First-principles data

The neutral S_Sn defect in TiSnS2Se2 (P3m1, No. 156) (24 atoms per supercell, pure elements as reference) was studied in SevenNet-l3i5 (machine-learned potential) (remark: doubtful: it includes the strain energy of another functional's geometry), where its E_f equals 2.8 eV.
An ultrathin sheet of ordered MoS1.5Se0.5 (C2/m, No. 12) (1L nanosheet) was studied in rev-vdW-DF2 (remark: doubtful), where its electron affinity equals 4.1 eV.